Sc2InAlN4 (space group R3m), R3m order with 30% unlike pairs by PET-MAD-S 1.6 (machine-learned potential) -> enthalpy of formation -1.40 eV atom⁻¹
SiC (space group P-6m2), started as WC type by rev-vdW-DF2 -> enthalpy of formation 1.04 eV atom⁻¹; vs expt.: SiC (cubic, beta, F-43m): formation enthalpy = -65.3 kJ/mol (298.15 K)
MoP (space group P63/mmc) by GGA-PBE (remark: doubtful: it includes the strain energy of another functional's geometry) -> enthalpy of formation -0.65 eV atom⁻¹
Hf2ZrNbO8 (space group Cmmm, no. 65) by r²SCAN -> enthalpy of formation -3.53 eV atom⁻¹